When Y2AgNi3Ge4 (C222, orthorhombic) is calculated with LDA, the density of electronic states g(E) within roughly 0.4 eV on either side of the Fermi level is 0.482 states/eV per atom.

We ran LAK on Zr4V2C3N3 (P3m1, trigonal) and found that its density of electronic states g(E) within roughly 0.4 eV on either side of the Fermi level is 0.383 states/eV per atom, its DOS spin polarization near E_F is 20.27 % and its highest spin magnetic moment among all atomic sites is 1.813 μB.

When RbAgGaF6 (C2, monoclinic) is calculated with r2SCAN, the density of electronic states g(E) within roughly 0.2 eV on either side of the Fermi level is 0.612 states/eV per atom.

We ran optPBE-vdW on L12 PtNi3 (Pm-3m) and found that its density of electronic states g(E) within roughly 0.4 eV on either side of the Fermi level is 1.537 states/eV per atom, its DOS spin polarization near E_F is -45.71 % and its highest spin magnetic moment among all atomic sites is 0.651 μB.

When Se_Te in PdTe2O5 (C2/c, monoclinic) (1 of 8 replaced) is calculated with HSE06, the calculated width of the largest electronic gap close to E_F is 2.754 eV and the calculated electronic gap between occupied and empty levels is 2.754 eV.

We ran HSE06 on BaRu2O8 (110) (C2/m, monoclinic) (4.7 Å thick layer) (remark: doubtful) and found that its CBM depth below vacuum is 5.74 eV.

When In_Zn in Mg5Zn4 (I4/mmm, tetragonal) (1 of 12 replaced) is calculated with LDA, the density of electronic states g(E) within roughly 0.4 eV on either side of the Fermi level is 0.357 states/eV per atom.

When Ge_P in a sheet of CaPS3 (1 of 6 replaced) is calculated with r2SCAN (remark: doubtful: the cell's symmetry or starting geometry may have kept it from a lower structure), the VBM depth below vacuum is 7.09 eV.

We ran HSE06 on CdSnZn2Te4 (100) (C2/m, monoclinic) (20.5 Å thick layer) and found that its vacuum work function is 4.55 eV.

When Mg2CdSe3 (010) (Cc, monoclinic) (6.3 Å thick layer) is calculated with N12-SX, the calculated direct band gap is 3.289 eV.

We ran r²SCAN+rVV10 on a neutral Zr interstitial in Zr4InN (P2/m) (24-atom cell, from the pure elements) (remark: doubtful: it includes the strain energy of another functional's geometry) and found that its energy of formation is 4.82 eV.

When Li4YLu3Pt4Ge4 (P-43m, cubic) is calculated with MGGAC, the hole effective mass (harmonic mean over directions) is 0.199 m0.

When La2ScTiO6 (P21/c, monoclinic) is calculated with PBEsol, the bulk modulus K is 174 GPa.

We ran PBEsol on W_Ir^{×} (site 3 of 3) in WIr2Co (Amm2, orthorhombic) (32-atom host supercell) and found that its average outward breathing displacement of the defect's nearest neighbours is 0.005 angstrom and its largest atomic shift in the host crystal is 0.024 angstrom.

When La3RhPt2Sn3 (10-10) (P-62m, hexagonal) (13.1 Å thick layer) is calculated with r²SCAN+SOC, the density of electronic states g(E) within roughly 0.2 eV on either side of the Fermi level is 0.436 states/eV per atom.

When Ru2Rh2Co3 (11-20) (R3m, rhombohedral) (5.2 Å thick layer) is calculated with r2SCAN (remark: doubtful), the vacuum work function is 4.44 eV.